[HSE06+D3] trigonal ordered MoSe0.5S1.5 (P3m1, trigonal): volume = 17.1 Å³ per atom